According to mTASK, HgB2C8N8 [P-3m1] has a m_e* of 1.40 m₀.

At the r2SCAN+D3(BJ) level, nickel dioxide [P63mc] shows a m_e* of 0.85 m₀.

At the r²SCAN level, an ultrathin sheet of ordered BiOBr0.5I0.5 [P4mm] (thickness 1 layer) shows a m_e* of 0.23 m₀.

According to HISS, RuFeP4 [P2/m] has a m_e* of 0.69 m₀.

At the vdW-DF level, rubidium hexafluorobromate [R-3m] (remark: doubtful: the result may owe much to the strain of another method's geometry) shows a m_e* of 3.38 m₀.

According to r²SCAN, BaAu2SnSe4 [I222] (remark: doubtful) has a m_e* of 0.39 m₀.

According to HSE06, ordered SbTeSe0.25S0.75 [P1] (remark: doubtful: this method may have relaxed the cell to another structure than the given one) has a m_e* of 0.36 m₀.

According to TASK, NaCdPS4 [I-4] has a m_e* of 3.02 m₀.

At the LDA level, Tl5Cl3Br2 [C2/m] shows a m_e* of 0.33 m₀.

At the PBEsol level, ordered CdS0.2Se0.2Te0.6 [Cm] shows a m_e* of 0.05 m₀.

At the LDA level, GaSiO3 [P-31m] shows a m_e* of 0.37 m₀.

At the r2SCAN+D3(BJ) level, Ra2TlTaO6 [Fm-3m] shows a m_e* of 0.34 m₀.

At the TASK level, scandium(III) selenide [R-3m] shows a m_e* of 0.74 m₀.

According to LAK, SnBiSbTe4 [P2/m] has a m_e* of 0.11 m₀.

According to TASK, SrTeH2F4 [P-1] (remark: doubtful) has a m_e* of 0.51 m₀.

According to rVV10, Mg2MnIBr5 [Cm] (remark: doubtful) has a m_e* of 2.67 m₀.

At the HSE06 level, FrAgSnCl5F [P1] shows a m_e* of 0.77 m₀.

At the HSE06 level, Fr2NbSeBr5 [I4mm] shows a m_e* of 1.75 m₀.

At the HSE06 level, KCl2F [P4/mmm] shows a m_e* of 0.63 m₀.

At the r²SCAN level, ZrCuGaSe3 [Cmcm] (remark: doubtful) shows a m_e* of 0.54 m₀.

According to TM, Cs2Ni3Te4 [Fmmm] has a m_e* of 0.78 m₀.

At the OFR2 level, ReMoVSe5Te [Cm] (remark: doubtful) shows a m_e* of 2.17 m₀.

According to MS2, an ultrathin sheet of zirconium disulfide [R-3m] (number of layers: 5) has a m_e* of 0.52 m₀.

At the r2SCAN+D3(BJ) level, niobium pentoxide [Pmmn] shows a m_e* of 0.67 m₀. As measured, Nb2O5 (phase not stated) has an electron mass of 3 m_e (density-of-states).

According to r²SCAN, Pb2Ge5Se5Te2 [Imm2] has a m_e* of 0.18 m₀.

At the r²SCAN level, Ba2NiPtO6 [P3m1] (remark: doubtful) shows a m_e* of 1.92 m₀.

According to r²SCAN, CdZnS2 [Cm] has a m_e* of 0.18 m₀.

At the PBEsol level, an ultrathin sheet of ordered In0.5Ga0.5S0.75Se0.25 shows a m_e* of 0.21 m₀.

According to r2SCAN+D3(BJ)-ATM, ordered Sc0.6Ga0.2Al0.2N [Imm2] has a m_e* of 0.37 m₀.

According to LAK, Rb2MgFeH6 [P-3m1] has a m_e* of 1.41 m₀.

According to rMGGAC, YTaN2O [Pmc21] (remark: doubtful) has a m_e* of 1.06 m₀.

At the r2SCAN+rVV10 level, MgBi2Te4 [R-3m] (remark: doubtful) shows a m_e* of 0.16 m₀.